* low quartz (SiO2), N–B complex (NO–BSi), charge 0, spin 1, about C1 symmetry, nucleus: O with 1 B at 1.43 Å and 1 Si at 1.61 Å, 2.34 Å from the atom with the most spin: DD-PBE0 on HSE06 geometries (remark: the ground state is unsure; HSE06, which gave the structure, may spread the hole too far) isotropic part of the ¹⁷O hyperfine tensor -15.9 MHz, anisotropic part b of the ¹⁷O hyperfine interaction (A∥ = a_iso + 2b) -7.09 MHz, electric quadrupole interaction constant eQV_zz/h of O-17 -6.17 MHz, Voronoi spin population of the atom 0.081 electrons
* monoclinic HfO2 (P2_1/c, monoclinic), Ta at the Hf position (TaHf), charge -1, spin 1, about C1 symmetry, nucleus: O with 3 Hf at 2.12 to 2.24 Å and 1 Ta at 2.21 Å, 2.21 Å from the atom with the most spin: PBEsol on HSE06 geometries isotropic part of the ¹⁷O hyperfine tensor 0.98 MHz, anisotropic part b of the ¹⁷O hyperfine interaction (A∥ = a_iso + 2b) -2.65 MHz, electric quadrupole interaction constant eQV_zz/h of O-17 -1.28 MHz, Voronoi spin population of the atom 0.072 electrons